Task: estimate the DFT-r2SCAN result for MgZnO2 (Pmc21) with Sb on 6.25% of the Mg sites (1.3×10²¹ cm⁻³) (ordered alloy, periodic array of neutral dopants, at the undoped r2SCAN lattice, site symmetry m, no spin-orbit coupling) (remark: the same calculation in HSE06 missed its lab check; another form is close in energy, and other methods may prefer it; the mass is rough, as the band is strongly mixed).
Answer: electron optical effective mass 0.689 m0 and ħω_p 1.63 eV

Task: estimate the DFT-r2SCAN result for InGaZnO4 (space group R3m) doped with 3.1×10²¹ cm⁻³ Ti on 25% of the Zn sites (Ga and Zn on separate crystal planes, periodically arranged neutral dopants, cell fixed to the undoped r2SCAN one, site point group m, spin-orbit interaction omitted) (remark: the same calculation in HSE06 missed its lab check; another form is close in energy, and other methods may prefer it).
Answer: electron optical effective mass 0.668 m0 and ħω_p 2.52 eV

Task: estimate the TASK on r2SCAN geometries result for InAlP2:Si (P-4m2, 12.5% of In sites, [Si] = 1.4×10²¹ cm⁻³) (neutral dopants arranged periodically in an ordered alloy, fixed undoped r2SCAN cell, without spin-orbit interaction) (remark: the same calculation in HSE06 missed its lab check; the band is ill-defined at some k-points; the sampled k-points may miss some valleys).
Answer: electron optical effective mass 0.458 m0 and ħω_p 2.02 eV

Q: What does LAK on r2SCAN geometries give for bulk CdTe (F-43m) in which 3.12% of the tellurium sites are occupied by bromine (impurity density 4.5×10²⁰ cm⁻³) (periodically repeated neutral impurity, at the pure host's r2SCAN+rVV10 lattice constants, SOC not included) (remark: the same calculation in HSE06 missed its lab check; the sampled k-points may miss some valleys)?
A: The electron optical effective mass is 0.371 m0 and the ħω_p is 1.30 eV.

Task: estimate the TASK on r2SCAN geometries result for ZnO:P (P6₃mc) with [P] = 5.9×10²⁰ cm⁻³ (1.39% of Zn sites) (regular array of uncharged dopant atoms, r2SCAN-optimized cell of the undoped host, site point group 3m, spin-orbit effects omitted) (remark: the same calculation in HSE06 missed its lab check).
Answer: electron optical effective mass 0.509 m0 and ħω_p 2.19 eV

Task: estimate the TASK on r2SCAN geometries result for SnO2 (P42/mnm) with I on 3.12% of the O sites (1.7×10²¹ cm⁻³) (periodic array of neutral dopants, at the undoped r2SCAN lattice, site symmetry m, no spin-orbit coupling) (remark: the same calculation in HSE06 missed its lab check; the host is distorted throughout the cell; another form is close in energy, and other methods may prefer it).
Answer: electron optical effective mass 0.497 m0 and ħω_p 2.19 eV

Task: estimate the LAK on r2SCAN geometries result for ZnTe (F-43m) with Br on 1.56% of the Te sites (2.8×10²⁰ cm⁻³) (periodic array of neutral dopants, at the undoped r2SCAN+rVV10 lattice, no spin-orbit coupling) (remark: the same calculation in HSE06 missed its lab check; the sampled k-points may miss some valleys).
Answer: electron optical effective mass 0.238 m0 and ħω_p 1.27 eV

Q: What does DFT-r2SCAN give for hexagonal wurtzite-phase CdS, space group P6₃mc (No. 186), with Ga on 6.25% of the Cd sites (1.2×10^21 cm^-3) (periodically repeated neutral impurity, at the pure host's r2SCAN+rVV10 lattice constants, SOC not included) (remark: the same calculation in HSE06 missed its lab check; the mass is rough, as the band is strongly mixed)?
A: The electron optical effective mass is 0.503 m0 and the ħω_p is 1.85 eV.